Q: What does r2SCAN+rVV10 give for rhombohedral Tl3TaSe3S (space group R3m)?
A: The electrons per atom (filled shells, Tl 6s) is 1.9, the band centre from the valence band top (filled shells, Tl 6s) is -4.01 eV, the electrons per atom (filled shells, Tl 6p) is 1.0, the electrons per atom (filled shells, Ta 5d) is 3.6, the electrons per atom (filled shells, Se 4p) is 4.5 and the band centre from the valence band top (filled shells, Se 4p) is -1.70 eV.

Q: What does r²SCAN give for tetragonal TaNb2Mn (space group P4/mmm)?
A: The electrons per atom (filled shells, Ta 5d) is 4.0, the band centre from the Fermi level (filled shells, Ta 5d) is -1.82 eV, the electrons per atom (filled shells, Nb 4d) is 4.3, the band centre from the Fermi level (filled shells, Nb 4d) is -1.96 eV, the electrons per atom (filled shells, Mn 3d) is 5.7 and the band centre from the Fermi level (filled shells, Mn 3d) is -2.12 eV.

Q: What does r²SCAN give for monoclinic Au8Sn2Bi (space group C2/m)?
A: The electrons per atom (filled shells, Au 5d) is 9.7, the band centre from the Fermi level (filled shells, Au 5d) is -4.52 eV, the electrons per atom (filled shells, Sn 5s) is 1.7, the band centre from the Fermi level (filled shells, Sn 5s) is -7.29 eV, the electrons per atom (filled shells, Sn 5p) is 2.7 and the band centre from the Fermi level (filled shells, Sn 5p) is -3.89 eV.

Q: What does r2SCAN+U give for Ba2Co2F11 (space group P32)?
A: The electrons per atom (filled shells, Ba 5p) is 6.0, the band centre from the valence band top (filled shells, Ba 5p) is -9.01 eV, the electrons per atom (filled shells, Co 3d) is 6.6, the band centre from the valence band top (filled shells, Co 3d) is -4.34 eV, the electrons per atom (filled shells, F 2p) is 5.7 and the band centre from the valence band top (filled shells, F 2p) is -2.00 eV.

Task: estimate the r²SCAN result for Ac2AsH2Cl (space group P-3m1).
Answer: electrons per atom (filled shells, Ac 6d) 1.8, band centre from the valence band top (filled shells, Ac 6d) -2.38 eV, electrons per atom (filled shells, Ac 5f) 0.4, band centre from the valence band top (filled shells, Ac 5f) -1.95 eV, electrons per atom (filled shells, As 4s) 1.4 and band centre from the valence band top (filled shells, As 4s) -8.71 eV

Task: estimate the r²SCAN result for tetragonal Sr2RhCu3Sb4 (space group P-4m2).
Answer: electrons per atom (filled shells, Sb 5p) 4.0 and band centre from the Fermi level (filled shells, Sb 5p) -3.40 eV

Q: What does r²SCAN give for tetragonal Nb6VCu (space group I4/mmm)?
A: The electrons per atom (filled shells, Nb 4d) is 4.3, the band centre from the Fermi level (filled shells, Nb 4d) is -1.92 eV, the electrons per atom (filled shells, V 3d) is 3.8, the band centre from the Fermi level (filled shells, V 3d) is -1.40 eV, the electrons per atom (filled shells, Cu 3d) is 9.6 and the band centre from the Fermi level (filled shells, Cu 3d) is -3.48 eV.

Task: estimate the r2SCAN+rVV10 result for orthorhombic CsScAmSe5 (space group Cmcm).
Answer: electrons per atom (filled shells, Cs 5p) 6.0, band centre from the Fermi level (filled shells, Cs 5p) -8.20 eV, electrons per atom (filled shells, Sc 3d) 1.6, electrons per atom (filled shells, Am 6d) 2.2, electrons per atom (filled shells, Am 5f) 6.3 and band centre from the Fermi level (filled shells, Am 5f) -1.08 eV